Computed values

crystal, case, functional, remark, ¹⁷O QCC (C_Q) [MHz], EFG asymmetry parameter η
amorphous InGaZnO4 (cooled at 270 K/ps), "O atom (bonded to 1 In and 2 Ga at 1.82 to 2.09 Å), defect-free, quenched sample 1", r2SCAN, such values missed their lab check; a learned potential made the glass, 4.77, 0.21